Computed values

Calculations on the reaction Mo(CO)6 → Mo(CO)5* + CO* at a full inhibitor layer of butanethiol (bound by BuSH → C4H9S* + ½ H2; 5.6 per nm²) on bare TiN(100) (1.78 nm² cell) with rev-vdW-DF2//r²SCAN+rVV10 (remark: not checked against measurements; from a constrained structure, not a true saddle; the reference layer relaxed to a lower form) yield a transition-state energy (relative to the separated reactants) of 5.16 eV and a shift of the transition-state energy by the inhibitor (inhibited less uninhibited surface, each at its best site) of 5.73 eV.
With transition-state theory on rev-vdW-DF2//r²SCAN+rVV10, we obtain for HfCl4 adsorbed on a full inhibitor layer of isopropanol (bound by iPrOH → C3H7O* + ½ H2; 3.4 per nm²), less one molecule per cell, on clean copper (111) surface (1.48 nm² cell, gas at 10 Pa) (remark: not checked against measurements; with estimated vibrations) a log10 of the equilibrium fractional coverage by the intact molecule, ignoring reactions (250 °C) of -7.2.
With transition-state theory on optB88-vdW//r²SCAN+rVV10, we obtain for the reaction Mo(cht)(CO)2* + H2 → Mo(cht)(CO)2(H2) (which leaves the surface) on amorphous HfO2 with 6.7 OH per nm², carrying the product of Mo(cht)(CO)3 → Mo(cht)(CO)2* + CO (1.19 nm² cell, gas at 10 Pa) (remark: not checked against measurements; a higher saddle may lie on the way; one patch of a glass that a learned potential made; the precursor's own reaction is doubtful; the reference surface relaxed to a lower form; the surface rearranged as it relaxed) a log10 of the net rate per site in s⁻¹, ignoring competing reactions (150 °C) of -5.5, a log10 of the net rate per site in s⁻¹, ignoring competing reactions (250 °C) of -3.5, a log10 of the net rate per site in s⁻¹, ignoring competing reactions (350 °C) of -2.3 and a log10 of the net rate per site in s⁻¹, ignoring competing reactions (450 °C) of -1.5.
With r²SCAN+rVV10, we obtain for the reaction AlCl3 → AlCl2* + Cl* at a full inhibitor layer of butanethiol (bound by BuSH → C4H9S* + ½ H2; 6.1 per nm²), less one molecule per cell, on clean tungsten (110) surface (1.48 nm² cell) (remark: the inhibitors move aside, over an unknown barrier; the reference layer relaxed to a lower form) a reacting Al-Cl distance at the transition state of 2.92 Å, a reacting Al-W distance at the transition state of 3.02 Å and a reacting Cl-W distance at the transition state of 2.51 Å.
With transition-state theory on r²SCAN+rVV10, we obtain for (cyclopentadienyl)indium adsorbed on a full inhibitor layer of (dimethylamino)trimethylsilane (bound by SiMe3(NMe2) → SiC5H14N* + ½ H2; 2.0 per nm²), less one molecule per cell, on bare Mo(110) (1.54 nm² cell, gas at 10 Pa) (remark: not checked against measurements; with estimated vibrations) a log10 of the equilibrium fractional coverage by the intact molecule, ignoring reactions (250 °C) of 0.0.
Calculations on the reaction O-H* + RuCpEt(CO)2 → O-Ru(C5H5)(CO)2* + C2H6 (RuCpEt(CO)2 = dicarbonyl(cyclopentadienyl)(ethyl)ruthenium) at a full inhibitor layer of acetic acid (bound by AcOH + OH* → C2H3O2* + H2O; 3.4 per nm²) on amorphous SiO2 surface with an OH density of 4.1 nm⁻² (1.45 nm² cell, gas at 10 Pa) with transition-state theory on rev-vdW-DF2//r²SCAN+rVV10 (remark: not checked against measurements; a higher saddle may lie on the way; a spectator ligand has slipped on or left its metal; an unconfirmed saddle; one patch of a glass that a learned potential made; the separated products may be too high; the slab has a lower form; with estimated vibrations) yield a log10 of the net rate per site in s⁻¹, ignoring competing reactions (150 °C) of -32.7, a log10 of the net rate per site in s⁻¹, ignoring competing reactions (250 °C) of -26.7 and a log10 of the net rate per site in s⁻¹, ignoring competing reactions (350 °C) of -22.6.
Calculations on bis(ethylcyclopentadienyl)ruthenium adsorbed on a full inhibitor layer of pinacolborane (bound by HBpin → BC6H12O2* + ½ H2; 2.5 per nm²), less one molecule per cell, on clean ruthenium (0001) surface (1.57 nm² cell, gas at 10 Pa) with transition-state theory on optB88-vdW//r²SCAN+rVV10 (remark: not checked against measurements; with estimated vibrations) yield a log10 of the equilibrium fractional coverage by the intact molecule, ignoring reactions (250 °C) of -6.8.
Calculations on the reaction Ru(PhEt)(Et-chd) → Ru(PhEt)* + Et-chd (Ru(PhEt)(Et-chd) = (1-ethyl-1,4-cyclohexadiene)(ethylbenzene)ruthenium) on bare amorphous Al2O3 (1.11 nm² cell) with rev-vdW-DF2//r²SCAN+rVV10 (remark: r2SCAN+rVV10 missed its lab check on barriers; a higher saddle may lie on the way; a lower path may exist; crowded by its periodic images; one patch of a glass that a learned potential made; the saddle may be that of another motion) yield a transition-state energy (relative to the separated reactants) of 0.28 eV.
With r²SCAN+rVV10, we obtain for the reaction MoOF3* + H2 → MoHF3(OH)* on hydroxylated m-ZrO2(-111) surface (bridging OH density 4.5 nm⁻²) with the adsorbed O-MoOF3* formed by O-H* + MoOF4 → O-MoOF3* + HF (1.33 nm² cell) (remark: not checked against measurements; includes a rearrangement of the surface) an activation barrier (from the adsorbed state) of 1.40 eV.